{"compound": "orthorhombic CoNi4Ag3", "space_group": "Cmmm, orthorhombic", "method": "r2SCAN", "near-Fermi-level density of states (DOS, window half-width ≈ 0.2 eV) [states/eV per atom]": 0.854, "spin polarisation near the Fermi level [%]": -69.56, "maximum local spin moment [μB]": 2.183}
{"compound": "rutile stannic oxide", "space_group": "P42/mnm, tetragonal", "method": "rigid-ion Morse (force field)", "bulk modulus K [GPa]": 214, "experiment": "bulk modulus 203 GPa (polycrystal, 293 K, adiabatic)"}